DFT results

At the PET-OMat-S (machine-learned potential) level, tetragonal Ge3 In1 Ir4 Mg2 (No. 115) shows a Hill shear modulus of 20.62 GPa, a Hill-averaged Young's modulus of 58.84 GPa, an elastic constant C11 of 136.9 GPa, an elastic constant C12 of 127.2 GPa, an elastic constant C13 of 117.3 GPa and an elastic constant C33 of 230.9 GPa. According to PET-OMat-S (machine-learned potential), Ti4Ru2CoCu (Amm2) has a Hill shear modulus of 67.88 GPa, a Hill-averaged Young's modulus of 179.4 GPa, a polycrystalline Poisson's ratio ν (Hill average) of 0.322, a longitudinal sound speed in the polycrystalline material of 5.864 km/s, an aggregate shear-wave velocity V_S of 3.007 km/s and an elastic Debye temperature θ_D of 413.4 K. According to r²SCAN, rhombohedral Cl6 Ni1 Ra1 (No. 166) (in the unit cell of RaPdCl6) has a Hill shear modulus of 7.85 GPa, a Hill-averaged Young's modulus of 20.65 GPa, an elastic constant C11 of 22.95 GPa, an elastic constant C12 of 11.98 GPa and an elastic constant C13 of 12.83 GPa. According to PET-OMat-S (machine-learned potential), orthorhombic As3 Ga4 In4 P5 (No. 25) has a Hill shear modulus of 33.82 GPa, a Hill-averaged Young's modulus of 85.39 GPa, a polycrystalline Poisson's ratio ν (Hill average) of 0.262, a Vickers hardness (empirical model) of 5.107 GPa, a longitudinal sound speed in the polycrystalline material of 4.726 km/s and an aggregate shear-wave velocity V_S of 2.682 km/s. According to rev-vdW-DF2, tetragonal CH4N2Se (No. 129) has a Hill shear modulus of 8.53 GPa, a Hill-averaged Young's modulus of 22.46 GPa, an elastic constant C11 of 27.73 GPa, an elastic constant C12 of 10.59 GPa and an elastic constant C13 of 17.26 GPa. According to MACE-MPA-0 (machine-learned potential), orthorhombic Ag1 Al1 Te2 (No. 33) has a Hill shear modulus of 15.09 GPa, a Hill-averaged Young's modulus of 40.18 GPa, a polycrystalline Poisson's ratio ν (Hill average) of 0.331, a longitudinal sound speed in the polycrystalline material of 3.422 km/s, an aggregate shear-wave velocity V_S of 1.720 km/s and an elastic Debye temperature θ_D of 181.4 K. According to GGA-PBEsol, MgBi2O6 (P-31m) has a Hill shear modulus of 46.98 GPa, a Hill-averaged Young's modulus of 122.5 GPa, an elastic constant C11 of 213.1 GPa, an elastic constant C12 of 113.4 GPa, an elastic constant C13 of 62.25 GPa and an elastic constant C33 of 110.7 GPa. According to GGA-PBEsol, tetragonal Ag1 Cd1 S4 Sb1 (No. 82) has a Hill shear modulus of 10.77 GPa, a Hill-averaged Young's modulus of 28.16 GPa, an elastic constant C11 of 32.76 GPa, an elastic constant C12 of 14.81 GPa and an elastic constant C13 of 23.19 GPa.